an O vacancy with added H near the interface of amorphous Al2O3 on bixbyite In2O3(001), 2.4 Å into the bixbyite In2O3 from interface 1 by HSE06 (remark: one site in one model; the passivant doesn't stay bonded at the defect; its depth differs with its charge; not checked against measurements) => binding energy (positive if bound) relative to interstitial H 7.3 Å into the bixbyite In2O3 (Fermi level at the VBM of bixbyite In2O3) -0.02 eV, binding energy (positive if bound) relative to interstitial H 7.3 Å into the bixbyite In2O3 (Fermi level at mid-gap of bixbyite In2O3) -0.02 eV
a free-standing (111) film of 3 cation layers cut from monoclinic (P21/c) ZrO2, with 4 H2O taken up on each face per 49 Å² cell by HSE06 on r2SCAN+rVV10 geometries (remark: the same calculation in r2SCAN+rVV10 missed its lab check) => surface energy (mean of both faces, relative to the crystal and free H2O at 0 K) -0.1 J m-2, reaction energy per H₂O taken up by the bare film (negative if exothermic) -1.010 eV
amorphous-phase Ga₂O₃, Ga atom (bonded to 4 O; 2.60 Å from the defect) at interstitial H (charge -1; as H on metal; nearest metals Ga at 1.6 Å, Ga at 2.2 Å, Ga at 2.5 Å, Ga at 2.6 Å and Ga at 3.2 Å) by LAK on r2SCAN geometries (remark: such values missed their lab check; a learned potential made the glass; usually not the lowest form at this charge; includes a lasting rearrangement of the glass) => ⁷¹Ga C_Q -15.1 MHz
monoclinic HfO₂, Sn_Hf, defect charge q = 0, orientation-averaged by r2SCAN + T-matrix and Boltzmann transport (remark: this method missed its lab check; the host's anharmonic force constants fit less well than usual) => critical defect concentration for a 10% drop in κL at 300 K 2e+20 per cm³
the gas-phase ion-pair formation e⁻ + MoCl(OH) → MoCl⁺ + OH⁻ + e⁻ by r2SCAN-D4//ωB97X-D3(BJ) (remark: not checked against measurements) => 0 K thermochemical threshold energy 10.70 eV
rutile-type TiO₂ with 2 Ta on the Ti sublattice and 2 N on the O sublattice per 8-formula-unit cell, space group P1, lowest-energy configuration sampled, fully relaxed at zero pressure, a ≤ b in the parent rutile frame by LDA (remark: the same calculation in r2SCAN+rVV10 missed its lab check; undoped rutile TiO2 comes out much too soft) => a-axis soft-mode frequency 46 cm^-1, polar soft-mode frequency ωSM along b 151 cm^-1, frequency of the c-polarised soft phonon 184 cm^-1, proportion of the ionic dielectric response along a arising from the soft phonon 0.11, fractional soft-mode contribution to ε_ion along b 0.49, soft-mode share of the c-axis lattice permittivity 0.55
gas-phase dissociation Al(nPr)Cl⁻ → AlCl⁻ + nPr by ωB97M-V//ωB97X-D3(BJ) (remark: not checked against measurements) => dissociation energy at 0 K 2.72 eV
tetragonal P42/nmc HfO₂ with Ca substituting 3.12% of the cation sites and charge-compensating vacancies on 1.56% of the O sites, polar-phase (111) in-plane lattice, ε∥ = +3%, this phase in its lowest-energy epitaxial orientation, single quasirandom Hf₃₁CaO₆₃ supercell by PBEsol (remark: the same calculation in r2SCAN+rVV10 missed its lab check; the tetragonal cell is distorted, and is tetragonal only on average) => mean static relative permittivity at constant strain 26.6, static permittivity normal to the film at fixed strain, with its fourfold axis at about 55° to the film's normal 23.5, smallest principal value of εr^S (static) 22.1, intermediate principal value of the clamped static dielectric tensor 26.2, largest principal low-frequency dielectric constant, clamped (fixed strain) 31.5